Computed values

boron atom adsorbed on the Si termination of TaSi2(10-12), 1.0 B atoms per nm², energetically preferred site; rev-vdW-DF2; distance from B to the nearest Ta: 2.43 Å